{"compound": "sphalerite-type GaN with As on 2.08% of the anion positions", "system": "stress-free, Ga48N47As cell", "method": "DFT (PBEsol)", "remark": "not checked against measurements", "a-axis length [Å]": 4.521}
{"compound": "zinc-blende-type Al0.67Sc0.33N alloyed with Ca and Si at cation fractions of 2.08% and 2.08%, respectively", "system": "stress-free, one quasi-random Al30Sc16SiCaN48 cell", "method": "r2SCAN meta-GGA", "remark": "not checked against measurements", "a-axis length [Å]": 4.550}
{"compound": "layered hexagonal phase of AlN containing magnesium at 8.33% and silicon at 8.33% of the cation sites, constrained to stay flat", "system": "clamped to the wurtzite phase's (0001) plane at -3% biaxial strain, one quasi-random Al40Mg4Si4N48 cell", "method": "r2SCAN meta-GGA", "remark": "not checked against measurements", "a-axis length [Å]": 3.019, "lattice constant c [Å]": 4.742}
{"compound": "rock salt-type AlN:Be,Ge (4.17% Be, 4.17% Ge, relative to all cations)", "system": "stress-free, one quasi-random Al44Be2Ge2N48 cell", "method": "r2SCAN meta-GGA", "remark": "not checked against measurements", "a-axis length [Å]": 4.040}
{"compound": "layered hexagonal (held flat) GaN with Mg on 12.5% of the cation sites and Sn on 12.5% of the cation sites", "system": "stress-free, one quasi-random Ga36Mg6Sn6N48 cell", "method": "DFT (PBEsol)", "remark": "not checked against measurements", "a-axis length [Å]": 3.387, "lattice constant c [Å]": 4.687}
{"compound": "ZnO, layered hexagonal, buckling suppressed by constraint, Hf dopant on 4.17% and compensating V_cation on 4.17% of cation sites", "system": "stress-free, one quasi-random Zn44Hf2O48 cell", "method": "r2SCAN meta-GGA", "remark": "not checked against measurements", "a-axis length [Å]": 3.431, "lattice constant c [Å]": 4.477}
{"compound": "charge-compensated Al/Gd co-doped polar orthorhombic Hf0.5Zr0.5O2 (Pca2_1) with Al on 3.12% and Gd on 3.12% of cation sites and vacancies on 1.56% of O sites", "system": "stress-free, one quasi-random Hf15Zr15AlGdO63 cell", "method": "r2SCAN meta-GGA", "remark": "not checked against measurements", "a-axis length [Å]": 5.276, "unit-cell parameter b [Å]": 5.063, "lattice constant c [Å]": 5.097}
{"compound": "rutile TiO2 with 1 Zn for Ti and 1 interstitial Zn in 8 formula units", "system": "lowest arrangement found, stress-free, space group P1, the ideal rutile cell's axes a ≤ b", "method": "r2SCAN+rVV10", "remark": "not checked against measurements; functionals give different forms of the rutile cell", "unit-cell dimension a [Å]": 4.615, "b lattice parameter [Å]": 4.786, "lattice parameter c [Å]": 2.955, "V/Z [Å^3]": 32.63, "largest absolute difference between a cell angle and 90° [°]": 0.3}
{"compound": "polar orthorhombic (Pca21) HfO2 with C on 1.56% of the anion sites and compensating vacancies on 1.56% of the O sites", "system": "stress-free, Hf32CO62 cell", "method": "DFT (PBEsol)", "remark": "not checked against measurements", "a-axis length [Å]": 5.207, "unit-cell parameter b [Å]": 5.037, "lattice constant c [Å]": 5.062}
{"compound": "rock-salt Zn0.67Mg0.33O with 2.08% Ce substitution and 2.08% compensating cation vacancies (both per cation site)", "system": "stress-free, one quasi-random Zn30Mg16CeO48 cell", "method": "r2SCAN meta-GGA", "remark": "not checked against measurements", "a-axis length [Å]": 4.266}
{"compound": "Al/H co-substituted polar orthorhombic HfO2, Al at 6.25% of the cation sublattice and H at 3.12% of the anion sublattice", "system": "stress-free, one quasi-random Hf30Al2O62H2 cell", "method": "r2SCAN+rVV10", "remark": "not checked against measurements", "a-axis length [Å]": 5.231, "unit-cell parameter b [Å]": 4.990, "lattice constant c [Å]": 5.006}
{"compound": "rock salt-type AlN:Mg,Ge (12.5% Mg, 12.5% Ge, relative to all cations)", "system": "stress-free, one quasi-random Al36Mg6Ge6N48 cell", "method": "DFT-LDA", "remark": "not checked against measurements", "a-axis length [Å]": 4.058}